DFT results

With MACE-MPA-0 (machine-learned potential), we obtain for ZnSiPAs [Cc] a G_Hill of 36.82 GPa, a Young's modulus (Voigt–Reuss–Hill average) of 96.12 GPa, a Poisson's ratio from the Hill-averaged bulk and shear moduli of 0.305, a longitudinal sound velocity v_l (polycrystalline) of 5.746 km/s, a shear sound speed (polycrystalline) of 3.043 km/s and a Debye characteristic temperature from elastic data of 368.1 K.
Calculations on GaNaS2 [I-42d] with vdW-DF3-opt2 yield a computed bandgap energy of 2.4 eV.